First-principles data

Crystal & Space group & Theory & Volume [Å³ per atom] \\
\hline
Cu2GaAlS4 & I-4 & r2SCAN & 18.5 \\